Calculated properties

α-cristobalite SiO₂(101) surface with 4.9 single silanol groups per nm², band of the torsion of OH bonded to Hf (one mode per cell) at the reacting site before the step Hf-O-H* + GaMe3 → Hf-O-GaMe2* + CH4 (earlier: HfCl4 binds at O-H and loses Cl as HCl, then H2O replaces the grafted group's Cl with OH, releasing HCl (three times)), cell covering 1.6 square nanometres; r2SCAN+rVV10 (remark: such values missed their lab check in r2SCAN+rVV10; less sure, as it couples to atoms that were held); harm. freq. 429 1/cm; harmonic frequency with H replaced by D 328 1/cm
H/Si(100)-(2×1) at 1 ML coverage (one H on each dimerized Si), band of the umbrella of CH3 bonded to O (mixed with the antisymmetric deformation of CH3 bonded to C; antisymmetric deformation of CH3 bonded to O; one mode per cell) at the reacting site after the step Si-H* + Hf(MeCp)2Me(OMe) → Si-Hf(MeCp)2(OMe)* + CH4, cell covering 1.2 square nanometres; rev-vdW-DF2 (remark: the product may have lower forms); harm. freq. 1419 1/cm
OH-terminated α-Al₂O₃(0001) with 15.3 bridging OH nm⁻², band of the antisymmetric C-H stretch of CH2 bonded to two C (mixed with the symmetric C-H stretch of CH3 bonded to C; one mode per cell) at the reacting site after the step O-H* + Ru(EtCp)2 → O-Ru(EtCp)* + EtCpH, cell covering 1.4 square nanometres; rev-vdW-DF2 (remark: such values missed their lab check in r2SCAN+rVV10; the product may have lower forms); harm. freq. 2918 1/cm
HfO₂(-111) (monoclinic, hydroxylated, terminal OH 2.3/nm², bridging OH 2.3/nm²), band of the torsion of OH bonded to Hf (mixed with the motion of the slab's own bonds; one mode per cell) at the reacting site before the step O-H* + RuCp2 → O-Ru(C5H5)* + CpH, cell covering 1.3 square nanometres; GGA-PBEsol (remark: such values missed their lab check in r2SCAN+rVV10; less sure, as it couples to atoms that were held); harm. freq. 545 1/cm
bare Mo(110), band of the O-C stretch of CH bonded to two C and O (mixed with the C-C stretch of CH3 bonded to C; one mode per cell) at the reacting site after the step AlMe2(OiPr) → AlMe(OiPr)* + Me*, 1.1 nm² cell; rev-vdW-DF2 (remark: such values missed their lab check in r2SCAN+rVV10; the product may have lower forms); harm. freq. 792 1/cm
zinc-blende gallium arsenide (F-43m), N-Te pair (N_As–Te_As), charge +1, Cs symmetry, local vibrational mode: the highest of 3, mainly a stretch of Ga-N; r²SCAN; harm. freq. 483 1/cm; harmonic wavenumber for a supercell of 64 lattice sites with single-k-point sampling 490 1/cm; harmonic LVM frequency (defect nitrogen as ¹⁵N instead of ¹⁴N) 468 1/cm
hexagonal La₂O₃(0001) hydroxylated to 10.0 OH groups per nm², band of the bend of OH bonded to three La (the highest in wavenumber of 4 such; one mode per cell) at the reacting site before the step O-H* + O-HfCl3* → (O)2HfCl2* + HCl (earlier: HfCl4 binds at O-H and loses Cl as HCl), cell covering 1.2 square nanometres; GGA-PBEsol (remark: such values missed their lab check in r2SCAN+rVV10; one of several forms of this termination); harm. freq. 733 1/cm
β-Si₃N₄(0001) with NH₂ and NH coverages of 6.0 and 6.0 nm⁻², band of the rock of CH3 bonded to N (the lower in wavenumber of 2 such; 2 modes per cell) at the reacting site before the step N-Hf(NH2)(NEtMe)2* + NH3 → N-Hf(NH2)2(NEtMe)* + HNEtMe (earlier: Hf(NEtMe)4 binds at N-H and loses NEtMe as HNEtMe, then NH3 replaces the grafted group's NEtMe with NH2, releasing HNEtMe), cell covering 1.5 square nanometres; r2SCAN+rVV10 (remark: such values missed their lab check in r2SCAN+rVV10); harmonic vibrational frequency (intensity-weighted average) 1118 1/cm; harmonic frequency with H replaced by D 869 1/cm
NH₂/H-terminated AlN(10-10) (one NH₂ on each surface Al, one H on each surface N), band of the wag of NH2 bonded to Al (the lower in wavenumber of 2 such; one mode per cell) at the reacting site after the step N-H* + HfCl4 → N-HfCl3* + HCl, cell covering 0.9 square nanometres; GGA-PBEsol (remark: the product may have lower forms; less sure, as it couples to atoms that were held); harm. freq. 615 1/cm
3C-SiC (F-43m), B on Si's site next to C on Si's site, 3C polytype, charge 0, Cs symmetry, local vibrational mode: the 3rd highest of 6, mostly of atoms other than the defect's C and B, in a phonon gap; PBEsol at r2SCAN's lattice (remark: its lab check passed, but had no case like this); harm. freq. 699 1/cm
pristine Ru(0001) slab, band of the skeletal bend at C bonded to O, two Ru and W (mixed with the skeletal bend at Ru bonded to C, O and 9 Ru; the 3rd highest in wavenumber of 3 such; one mode per cell) at the reacting site after the step W(CO)6 → W(CO)5* + CO*, cell covering 1.0 square nanometres; GGA-PBEsol (remark: such values missed their lab check in r2SCAN+rVV10; the product may have lower forms); harm. freq. 381 1/cm